Task: estimate the RPBE result for Co diffusion along the (21-31) twin boundary in hcp Ru (remark: the same calculation in r2SCAN missed its lab check).
Answer: energy of substitutional Co relative to the lowest-energy Co configuration there 0.00 eV, ΔE(Co_Ru–V_Ru) vs. the lowest-energy Co configuration there 1.42 eV and Co interstitial(cy) energy relative to the Co ground-state configuration there 0.84 eV

Task: estimate the r²SCAN result for Co diffusion along the Σ17 (410)[001] symmetric tilt grain boundary in fcc Cu (remark: this method missed its lab check).
Answer: energy of substitutional Co relative to the lowest-energy Co configuration there 0.00 eV, ΔE(Co_Cu–V_Cu) vs. the lowest-energy Co configuration there 0.43 eV and Co interstitial(cy) energy relative to the Co ground-state configuration there 0.40 eV